| formula | symmetry | case | theory | grain-interior phonon thermal conductivity parallel to a at 100 nm grain size [W/mK] | b-axis lattice thermal conductivity of a single 100 nm grain [W/mK] | c-axis κ_ph within one 100 nm crystallite [W/mK] |
|---|---|---|---|---|---|---|
| Zn₂GeAs₄ | Pnma, orthorhombic | for T = 300 K | r2SCAN | 2.1 | 3.0 | 2.6 |